DFT results

crystal; symmetry; theory; plasma frequency [eV]; rms Fermi velocity [×10⁵ m/s]; resistivity times mean free path [×10⁻¹⁶ Ω m²]; lowest plasma frequency [eV]; highest plasma frequency [eV]; resistivity times mean free path along best axis [×10⁻¹⁶ Ω m²]
Ir₄Zn₂GaGe; P4/mmm, tetragonal; r2SCAN; 5.59; 10.2; 17.9; 5.50; 5.63; 17.9
AuAsSe; Cm, monoclinic; r2SCAN+rVV10; 2.85; 6.55; 42.1; 1.70; 3.33; 32.4
VWMo; C2/m; r2SCAN; 6.62; 7.02; 8.32; 6.41; 6.75; 7.79
NbMn₂B₄; Immm, orthorhombic; r2SCAN; 3.98; 4.65; 15.4; 3.78; 4.28; 12.8
La₆CoIrAu₂; P2₁/c, monoclinic; r2SCAN; 1.88; 1.97; 30.0; 1.78; 1.97; 27.7
Ta₂CrCo₃; R-3m, rhombohedral; r2SCAN; 2.70; 2.14; 16.6; 2.60; 2.87; 15.0
Li4Gd3Pb4; Immm; r2SCAN; 2.47; 5.01; 42.1; 1.84; 3.24; 24.5
BaPd₂In₂; P4/nmm, tetragonal; r2SCAN; 4.21; 5.64; 16.7; 3.00; 4.70; 13.1
SrIr₆SiAs₃; P-6m2, hexagonal; r2SCAN; 3.03; 3.82; 21.5; 2.42; 3.29; 18.3
LaYIr₂Al; Imm2, orthorhombic; r2SCAN; 2.73; 3.59; 27.5; 1.80; 3.98; 15.5
SrPd₃As₂; C2/m, monoclinic; r2SCAN; 3.06; 3.78; 21.5; 2.52; 3.70; 16.1
KFeUS₃; Cmcm, orthorhombic; r2SCAN; 1.57; 2.68; 55.1; 0.17; 1.95; 34.8
Mg₃AuZn₈; R3m, rhombohedral; r2SCAN; 5.26; 8.48; 15.9; 5.17; 5.44; 15.2
RaCr₅Se₈; C2/m, monoclinic; r2SCAN; 1.03; 1.62; 80.9; 0.76; 1.36; 50.0
YCoP; P6₃/mmc, hexagonal; r2SCAN; 3.85; 4.57; 16.5; 1.65; 4.57; 12.2
LaMgNi₁₀; Pmmm, orthorhombic; r2SCAN; 3.71; 2.96; 12.5; 3.39; 3.98; 10.1
LaCu2Ga2; P4/nmm; r2SCAN; 4.94; 5.39; 11.7; 4.19; 5.27; 10.2
Pt₅Cu₇; P2, monoclinic; r2SCAN; 4.50; 5.21; 13.9; 3.57; 5.79; 9.06
NaSr₂OsO₆; P2₁/c, monoclinic; r2SCAN; 0.32; 0.68; 357; 0.23; 0.37; 287
Pd₇AuSb₂; I4/mmm, tetragonal; r2SCAN; 5.15; 7.06; 14.3; 4.79; 5.80; 11.9
Zr₃TiRh₂; P4mm, tetragonal; r2SCAN; 3.62; 3.63; 14.9; 2.98; 3.90; 13.0
V₂W₂Cr; C2/m, monoclinic; r2SCAN; 5.13; 5.09; 10.4; 4.94; 5.46; 9.41
HfTiMoZn; P4mm; r2SCAN; 4.50; 3.90; 10.0; 3.67; 4.85; 8.63
MnPt5As; P4/mmm; r2SCAN; 4.89; 6.19; 14.2; 4.81; 5.04; 13.9